At the HSE06 level, orthorhombic N4 Ta1 Ti1 Zr2 (space group Pmm2) shows a density of states within about 0.2 eV of the Fermi level of 0.323 states/eV per atom. At the rSCAN level, WRu2Si (space group P4/mmm) shows a density of states within about 0.2 eV of the Fermi level of 0.511 states/eV per atom and a mean Fermi velocity of 5.693 10⁵ m/s. According to optB86b-vdW, trigonal Se4 Sn1 Ti1 (space group P-3m1) has a density of states within about 0.2 eV of the Fermi level of 0.210 states/eV per atom. According to PBEsol+SOC, monoclinic Ag4 In1 (space group C2/m) has a density of states within about 0.2 eV of the Fermi level of 0.287 states/eV per atom. According to r2SCAN, cubic Co1 Ge1 Mn2 (space group F-43m) (-1.5% uniaxial strain parallel to [001]) has a density of states within about 0.2 eV of the Fermi level of 0.451 states/eV per atom, a mean Fermi velocity of 4.262 10⁵ m/s, a spin polarisation near the Fermi level of -17.54 %, a largest spin moment on one atom of 3.839 μB, an energy relative to the unstrained cell of 0.164 meV/atom and a uniaxial stress, positive in tension of -0.145 GPa. At the HSE06 level, CaLa2Cd3 (space group P4/mmm) (on the lattice of CaLa2Zn3) shows a density of states within about 0.2 eV of the Fermi level of 0.728 states/eV per atom. According to HSE06, cubic Al1 Ge3 Ni4 (space group Im-3m) has a density of states within about 0.2 eV of the Fermi level of 0.236 states/eV per atom. At the rMS-RPBEl level, cubic Cu1 Pb1 Rh2 (space group Fm-3m) shows a density of states within about 0.2 eV of the Fermi level of 0.414 states/eV per atom and a mean Fermi velocity of 5.018 10⁵ m/s. At the r2SCAN level, hexagonal Hf1 Pd2 Si1 (space group P63/mmc) shows a density of states within about 0.2 eV of the Fermi level of 0.626 states/eV per atom. According to LDA, orthorhombic Au3 Cu5 (space group Cmmm) has a density of states within about 0.2 eV of the Fermi level of 0.280 states/eV per atom. According to PBEsol, tetragonal As2 Cu1 O2 Y2 Zn1 (space group P-4m2) (+2.4% biaxial strain parallel to (110), zero out-of-plane strain) has a density of states within about 0.2 eV of the Fermi level of 0.188 states/eV per atom, an energy relative to the unstrained cell of 10.67 meV/atom and a mean in-plane stress, positive in tension of 4.103 GPa. At the optB88-vdW+U level, hexagonal Cr1 O2 Sn1 (space group P63/mmc) (+1.5% biaxial strain parallel to (11-20), zero out-of-plane strain) shows a density of states within about 0.2 eV of the Fermi level of 0.104 states/eV per atom, a spin polarisation near the Fermi level of 1.02 % and a largest spin moment on one atom of 3.036 μB. According to PBEsol, orthorhombic Ag1 In1 Sr1 (space group Imm2) ((001)-plane biaxial strain: -0.75%) has a density of states within about 0.2 eV of the Fermi level of 0.571 states/eV per atom, an energy relative to the unstrained cell of 0.696 meV/atom and a mean in-plane stress, positive in tension of -0.522 GPa. According to PBEsol, rhombohedral As1 S1 Sn2 (space group R-3m) has a density of states within about 0.2 eV of the Fermi level of 0.525 states/eV per atom, a Drude plasma energy (mean over directions) of 6.015 eV, a Drude plasma energy (in the basal plane) of 6.107 eV, a Drude plasma energy (along c) of 5.827 eV, a resistivity times mean free path, ρλ (mean over directions) of 11.10 10⁻¹⁶ Ω m² and a resistivity times mean free path, ρλ (in the basal plane) of 10.61 10⁻¹⁶ Ω m². According to r2SCAN+SOC, TiAl3-type TaPd3 (+2.4% uniaxial strain parallel to [100]) has a density of states within about 0.2 eV of the Fermi level of 0.345 states/eV per atom, a mean Fermi velocity of 5.434 10⁵ m/s, an energy relative to the unstrained cell of 4.247 meV/atom and a uniaxial stress, positive in tension of 3.747 GPa. At the HSE06 level, HfZr2Pt3In3 (space group Amm2) shows a density of states within about 0.2 eV of the Fermi level of 0.200 states/eV per atom. According to HISS, cubic In4 P3 Sb1 (space group Pm-3m) (remark: doubtful: the k-mesh, or the interpolation on it, may be too coarse) has a density of states within about 0.2 eV of the Fermi level of 0.330 states/eV per atom. According to r2SCAN+SOC, tetragonal Au1 Cu2 Zn5 (space group I4/mmm) has a density of states within about 0.2 eV of the Fermi level of 0.226 states/eV per atom. At the rVV10 level, monoclinic Te4 Ti1 Zr1 (space group P2/m) (-1% uniaxial strain parallel to [001]) (remark: doubtful) shows a density of states within about 0.2 eV of the Fermi level of 0.380 states/eV per atom. At the PBEsol level, tetragonal Al2 Cu1 (space group I41/amd) shows a density of states within about 0.2 eV of the Fermi level of 0.332 states/eV per atom and an energy relative to the I4/mcm structure of 73.34 meV/atom. At the PBEsol level, tetragonal P3 Si1 Zr2 (space group P-4m2) shows a density of states within about 0.2 eV of the Fermi level of 0.263 states/eV per atom, a Drude plasma energy (mean over directions) of 3.983 eV, a Drude plasma energy (in the basal plane) of 4.711 eV, a Drude plasma energy (along c) of 1.795 eV, a resistivity times mean free path, ρλ (mean over directions) of 20.92 10⁻¹⁶ Ω m² and a resistivity times mean free path, ρλ (in the basal plane) of 15.30 10⁻¹⁶ Ω m². According to HSE06, orthorhombic Pd1 Ti5 (space group Cmmm) (uniaxially strained by +3% along [100], zero transverse strain) has a density of states within about 0.2 eV of the Fermi level of 0.892 states/eV per atom, an energy relative to the unstrained cell of 9.344 meV/atom and a uniaxial stress, positive in tension of 6.133 GPa. At the LDA level, cubic Cd1 Pd1 Rh1 Sc1 (space group F-43m) (in the ScRhNiCd lattice) shows a density of states within about 0.2 eV of the Fermi level of 0.516 states/eV per atom and a mean Fermi velocity of 3.772 10⁵ m/s. According to optB86b-vdW, tetragonal Ni2 Ta3 (space group I4/mmm) has a density of states within about 0.2 eV of the Fermi level of 0.768 states/eV per atom. According to HSE06, Nb3In (space group Cmmm) has a density of states within about 0.2 eV of the Fermi level of 0.751 states/eV per atom and a mean Fermi velocity of 4.993 10⁵ m/s. At the LDA level, tetragonal Ni2 Ru1 W1 (space group I4/mmm) shows a density of states within about 0.2 eV of the Fermi level of 1.043 states/eV per atom and an energy relative to the I-4m2 structure of 27.69 meV/atom. According to HSE06, orthorhombic In3 Ta5 (space group Cmmm) has a density of states within about 0.2 eV of the Fermi level of 0.422 states/eV per atom. According to r2SCAN+rVV10, tetragonal Mo1 Si1 Y1 (space group P4/nmm) has a density of states within about 0.2 eV of the Fermi level of 0.549 states/eV per atom, a spin polarisation near the Fermi level of -39.75 % and a largest spin moment on one atom of 0.178 μB. According to PBEsol, orthorhombic Mo2 Pt1 Rh1 (space group Pmmm) has a density of states within about 0.2 eV of the Fermi level of 0.726 states/eV per atom, a mean Fermi velocity of 4.320 10⁵ m/s, a shear modulus (Hill average) of 165.2 GPa, a Young's modulus (Hill average) of 418.9 GPa, a Poisson's ratio (Hill average) of 0.268 and a longitudinal speed of sound in a polycrystal of 6.113 km/s. At the r2SCAN level, cubic BaFeO3 (space group Pm-3m) (at 6 GPa) shows a density of states within about 0.2 eV of the Fermi level of 0.141 states/eV per atom, a spin polarisation near the Fermi level of 44.68 % and a largest spin moment on one atom of 3.349 μB. According to WC, orthorhombic Au1 Ru1 Zn1 Zr1 (space group Pmmm) (in the ZrRuRhZn lattice) has a density of states within about 0.2 eV of the Fermi level of 0.775 states/eV per atom and a mean Fermi velocity of 3.275 10⁵ m/s. At the mBEEF level, tetragonal Cu1 Ga2 Zr1 (space group P4/nmm) shows a density of states within about 0.2 eV of the Fermi level of 0.338 states/eV per atom.